Simulation summary

monoclinic Co2GaAl4 in C2/m, #12 was studied in r2SCAN, where its net magnetic moment equals 0.11 μB per atom.
tetragonal BaAg2GeS4 in I-42m, #121 was studied in r2SCAN, where its net magnetic moment equals 0.00 μB per atom.